Calculated properties

ordered Mg0.25Zn0.75Se (P-43m), Ta_i defect, ordered alloy / DD-RSH-CAM (remark: this charge state isn't settled) / nearest-neighbour Ta–Se distance, charge state +5 2.40 Å / nearest-neighbour Ta–Se distance, charge state +3 2.67 Å / nearest-neighbour Ta–Se distance, charge state +2 2.75 Å / nearest-neighbour Ta–Zn distance, charge state +1 2.55 Å / nearest-neighbour Ta–Se distance, charge state -1 2.57 Å
orthorhombic diantimony triselenide (Pnma), Ta_Sb defect, 4c site, 5-fold coordinated by selenium, average site–Se distance 2.84 Å / r2SCAN+rVV10 (remark: this charge state isn't settled) / nearest-neighbour Ta–Se distance, charge state +2 2.35 Å / off-center displacement of Ta (charge state +2) 0.62 Å / nearest-neighbour Ta–Se distance, charge state +1 2.56 Å / off-center displacement of Ta (charge state +1) 0.29 Å / nearest-neighbour Ta–Se distance, charge state -2 2.36 Å / off-center displacement of Ta (charge state -2) 0.69 Å